DFT results

YAg2O4 in C2/c; DFT (r2SCAN); B/G 2.77; longitudinal wave velocity 5.67 km s⁻¹; sound velocity v_T (shear mode) 2.80 km s⁻¹; v_m 3.14 km s⁻¹; T_D 402 K; κ_L,min 1.2 W/m·K
LaPd4Sn12 in Im-3; DFT (r2SCAN) (remark: metallic, and in good metals electrons carry most of the heat); B/G 4.57; longitudinal wave velocity 3.63 km s⁻¹; sound velocity v_T (shear mode) 1.49 km s⁻¹; v_m 1.69 km s⁻¹; T_D 172 K; κ_L,min 0.43 W/m·K
Mn2Pd8As in P4/mmm; DFT (r2SCAN) (remark: metallic, and in good metals electrons carry most of the heat); B/G 2.69; longitudinal wave velocity 4.83 km s⁻¹; sound velocity v_T (shear mode) 2.41 km s⁻¹; v_m 2.70 km s⁻¹; T_D 324 K; κ_L,min 0.87 W/m·K
TiTa2Fe8Al in P3m1; DFT (r2SCAN) (remark: metallic, and in good metals electrons carry most of the heat); B/G 1.74; longitudinal wave velocity 5.57 km s⁻¹; sound velocity v_T (shear mode) 3.18 km s⁻¹; v_m 3.53 km s⁻¹; T_D 446 K; κ_L,min 1.2 W/m·K
K4P2O6·4H2O in Cc, no. 9; DFT (r2SCAN); B/G 2.53; longitudinal wave velocity 4.85 km s⁻¹; sound velocity v_T (shear mode) 2.47 km s⁻¹; v_m 2.77 km s⁻¹; T_D 359 K; κ_L,min 1.0 W/m·K
MnNbF6 in P-1, no. 2; r2SCAN+U; B/G 0.83; longitudinal wave velocity 3.02 km s⁻¹; sound velocity v_T (shear mode) 2.06 km s⁻¹; v_m 2.24 km s⁻¹; T_D 272 K; κ_L,min 0.66 W/m·K
BaTa4O11 in R32, no. 155; DFT (r2SCAN); B/G 4.72; longitudinal wave velocity 5.45 km s⁻¹; sound velocity v_T (shear mode) 2.21 km s⁻¹; v_m 2.51 km s⁻¹; T_D 316 K; κ_L,min 0.98 W/m·K
Pd5CuAl2 in Pbam, no. 55; DFT (r2SCAN) (remark: metallic, and in good metals electrons carry most of the heat); B/G 2.93; longitudinal wave velocity 5.20 km s⁻¹; sound velocity v_T (shear mode) 2.52 km s⁻¹; v_m 2.83 km s⁻¹; T_D 349 K; κ_L,min 0.98 W/m·K